Calculated properties

scandium gallium antimonide (Sc5Ga2Sb) in I4/mcm / r2SCAN+rVV10 / density 4.74 g/cm³ / energy above competing phases 9 meV/atom / cohesive energy 4.48 eV/atom / states at Fermi level 0.82 per eV per atom
lanthanum stannate (La2Sn2O7) in Fd-3m / r²SCAN / density 6.74 g/cm³ / energy above competing phases -120 meV/atom / cohesive energy 5.90 eV/atom
scandium titanium nitride (ScTi3N4) in Cmmm / r²SCAN / density 5.15 g/cm³ / energy above competing phases 11 meV/atom / cohesive energy 6.64 eV/atom / states at Fermi level 0.38 per eV per atom
rubidium palladium sulfide (Rb2Pd3S4) in Fmmm / r2SCAN+rVV10 / density 4.73 g/cm³ / energy above competing phases -47 meV/atom / cohesive energy 3.87 eV/atom
mercuric molybdate (HgMoO4) in P2/c / r²SCAN / density 7.66 g/cm³ / cohesive energy 4.45 eV/atom
β-vanadia / r2SCAN+rVV10 / density 3.87 g/cm³ / energy above competing phases 16 meV/atom / cohesive energy 5.94 eV/atom; vs experimental value: V2O5 (Pmmn): cohesive energy 5.6292 eV per atom (0 K); V2O5 (shcherbinaite, Pmmn): density 3.36 g/cm³ (synthetic)
Sb4TeS2 in R-3m / r2SCAN+D4 / density 5.70 g/cm³ / energy above competing phases 87 meV/atom / states at Fermi level 0.06 per eV per atom
NaErP2S6 in P-1 / r²SCAN / density 3.30 g/cm³ / energy above competing phases -30 meV/atom
ZrWTc2 in Fm-3m / r²SCAN / density 12.10 g/cm³ / energy above competing phases -39 meV/atom / cohesive energy 6.85 eV/atom / states at Fermi level 0.28 per eV per atom
Rb4As3 in Cmcm / r2SCAN+rVV10 / density 3.74 g/cm³ / energy above competing phases 3 meV/atom / cohesive energy 2.34 eV/atom
MnP-type rhodium monosilicide / r²SCAN / density 7.96 g/cm³ / energy above competing phases -49 meV/atom / cohesive energy 5.89 eV/atom / states at Fermi level 0.27 per eV per atom; vs experimental value: density 8.071 g/cm³ (MnP type, X-ray density)
copper cadmium oxide (Cu2CdO4) in I4_1/a / r2SCAN+rVV10 / density 6.83 g/cm³ / energy above competing phases -66 meV/atom / cohesive energy 3.89 eV/atom